## bare cubic TaN(100), distorted, surface Ta atom (bonded to 5 N, and to N of the adsorbate; 0.6 Å below the adsorbate-free surface's top heavy atom) beside intact adsorbed SiMe3(NMe2), coverage 0.65 per nm²
PBEsol ΔSCF on r2SCAN+rVV10 geometries results
remark: its lab check passed, but had no case like this; the thin slab distorts; the surface is metastable, as it has a lower form; the slab is probably too thin, so it may be 0.4 eV off; at best metastable, as a reacted form is lower
XPS chemical shift of Ta 4f7/2 from the substrate component: -0.03 eV